Computed values

Ni2GeSi (Pmn2_1, #31), (100) surface, 5.1 Å thick film; optB88-vdW (remark: doubtful: it includes the strain energy of another functional's geometry); specific surface energy 1.77 J/m²
InCu3O2 (R-3m), (0001) surface, 6.5 Å film; DFT-PBE; specific surface energy 0.06 J/m²
β-FeP4 (C2/c), (001) surface, 8.2 Å film; DFT (LDA) (remark: doubtful: it includes the strain energy of another functional's geometry); specific surface energy 1.25 J/m²
L12 MnPt3, (111) surface, 4.5 Å thick film; MACE-MPA-0 (machine-learned potential); specific surface energy 1.64 J/m²
MgZnSe2 (R3m, #160), (11-20) surface, 12.4 Å thick film; PET-OMAD-S+D3(BJ) (machine-learned potential); specific surface energy 0.65 J/m²
HfSiC2 (R3m, #160), (11-20) surface, 8.2 Å thick film; PET-MAD-S 1.6 (machine-learned potential); specific surface energy 1.62 J/m²
NbMo (P2/m), (100) surface, 9.3 Å film; MACE-MPA-0 (machine-learned potential); specific surface energy 2.91 J/m²
VO2(R), (001) surface, 7.1 Å thick film; PET-OMat-S (machine-learned potential); specific surface energy 1.52 J/m²